Simulation summary

Within mBJ, wurtzite CdSe (space group P63mc) (+2.4% uniaxial strain along [1-100]) is found to have an orientationally averaged effective hole mass (harmonic average) of 0.490 m₀. Experimentally, unstrained CdSe (P63mc) has a hole mass of 0.6 m_e (density-of-states).
Within HSE06+D3, C$_6$H$_8$N$_{10}$O$_{10}$ (space group P$\bar{1}$) (P = 6 GPa) is found to have a calculated direct gap E$_g$,dir of 3.247 eV.